We ran LDA on ZnAl (Fd3̄m) and found that its avg. Fermi velocity vF is 13.59 10⁵ m/s.

We ran PBE on ZrNbMo2 (Fm-3m) and found that its avg. Fermi velocity vF is 5.546 10⁵ m/s.

We ran PBE on tetragonal TiH₂ (remark: doubtful) and found that its avg. Fermi velocity vF is 2.414 10⁵ m/s.

When nickeline (NiAs) is calculated with r2SCAN (remark: doubtful), the avg. Fermi velocity vF is 5.952 10⁵ m/s.

We ran PBEsol on IrSn2 (Fm-3m) (remark: doubtful) and found that its avg. Fermi velocity vF is 7.583 10⁵ m/s.

We ran PBE on CuAl₂ (P3̄m1) (keeping the NiAl₂ lattice) (remark: doubtful) and found that its avg. Fermi velocity vF is 10.20 10⁵ m/s.

When L12 ScGa3 (Pm-3m) (on the lattice of ScAl3) is calculated with LDA (VWN) (remark: doubtful), the avg. Fermi velocity vF is 6.327 10⁵ m/s.

When L12 YPt₃ is calculated with PBE, the avg. Fermi velocity vF is 3.900 10⁵ m/s.

We ran r2SCAN on TiNbMo2 (Fm-3m) and found that its avg. Fermi velocity vF is 5.056 10⁵ m/s, its VRH shear modulus G is 34.88 GPa, its E_Hill is 98.90 GPa, its c11 is 289.5 GPa, its c12 is 156.1 GPa and its c44 is 21.90 GPa.

We ran r2SCAN on L11 PtCu (R-3m) (at 20 GPa) and found that its avg. Fermi velocity vF is 8.535 10⁵ m/s, its isotropically averaged Drude plasma energy is 7.592 eV, its free-carrier plasma energy in the ab plane is 8.486 eV, its ħω_p,c is 5.375 eV, its directionally averaged resistivity–mean free path product is 7.819 10⁻¹⁶ Ω m² and its resistivity–mean free path product in the basal plane is 6.367 10⁻¹⁶ Ω m².

When NiAs-type NiS ([11̄00] axis strained uniaxially by -0.8%) is calculated with LDA (remark: doubtful), the avg. Fermi velocity vF is 3.517 10⁵ m/s.

When PbSn₂ (Fm3̄m) is calculated with SCAN (remark: doubtful), the avg. Fermi velocity vF is 7.935 10⁵ m/s.